Calculated properties

According to PBEsol's harmonic phonons, and in part a learned potential's expansion of a structure that it relaxed and DFT didn't, YScRh2Te2 (I-42d) has a zero-point shift of the gap of -43 meV, a shift of the gap at 300 K from the static crystal's of -106 meV and a change of the gap with temperature near 300 K of -0.294 meV/K.